{"compound": "AgZn2GaS4", "space_group": "I-4", "system": "(102) surface", "method": "r²SCAN", "surface energy [J m-2]": 0.48}
{"compound": "Zn2Ag3Ba(10-10) slab", "space_group": "No. 191", "method": "r²SCAN+rVV10", "surface energy [J m-2]": 0.91}
{"compound": "double perovskite EuSr2SbO6", "method": "r²SCAN", "bulk modulus B [GPa]": 138}
{"compound": "ordered ZnTe0.25Se0.75", "space_group": "No. 215", "method": "r²SCAN+rVV10", "ionisation energy of a hydrogen-like donor [meV]": 19.5, "donor Bohr radius [Å]": 38.0, "effective static dielectric constant seen by a point charge": 9.7}